Simulation summary

With HSE06 on r²SCAN geometries, we obtain for a Zn atom (bonded to 4 O; 3.82 Å from the defect) at an O vacancy holding one H (charge +1; as H on metal; the missing O was bonded to 3 Ga and 1 Zn; nearest metals Ga at 1.8 Å, Ga at 2.0 Å, Ga at 2.4 Å, Zn at 2.6 Å and Ga at 3.6 Å) in In-Ga-Zn oxide (amorphous, 1:4:1 metal atomic ratio) (remark: such values missed their lab check; a learned potential made the glass) a nuclear quadrupole coupling constant C_Q of ⁶⁷Zn of -31.1 MHz.